Compound, Case, Theory, Remark, Result
[Ge(C3H2O4)(OH)4]2- in aqueous media, "trigonal bipyramidal, singlet, ligand bound by 1 carboxyl O; ligand, in any protonation state: malonate", B3LYP-D4/C-PCM with 12 explicit outer waters, a species often fell apart among outer waters, average Ge–O(carboxyl) bond length 2.219 Å; mean Ge–OH bond distance 1.801 Å; number of hydrogen bonds accepted from the solute by outer-shell water molecules 2; number of hydrogen bonds donated to the solute by outer-shell water molecules 9
aqueous [Ge(C3H2O4)(OH)3(H2O)]⁻ ion, "octahedral, singlet, ligand bound by 2 carboxyl O; ligand, in any protonation state: malonate", B3LYP-D4/C-PCM with 12 explicit outer waters, -, average Ge–O(carboxyl) bond length 1.945 Å; mean Ge–OH bond distance 1.851 Å; average Ge–OH₂ bond length 2.067 Å; number of hydrogen bonds accepted from the solute by outer-shell water molecules 5; number of hydrogen bonds donated to the solute by outer-shell water molecules 7
[Ge(C3H3O4)(OH)3(H2O)] species in an aqueous medium, "trigonal bipyramidal, singlet, ligand bound by 1 carboxyl O, protonated at carboxyl O; ligand, in any protonation state: malonate", B3LYP-D4/C-PCM with 12 explicit outer waters, -, average Ge–O(carboxyl) bond length 1.961 Å; mean Ge–OH bond distance 1.793 Å; average Ge–OH₂ bond length 1.951 Å; number of hydrogen bonds accepted from the solute by outer-shell water molecules 3; number of hydrogen bonds donated to the solute by outer-shell water molecules 6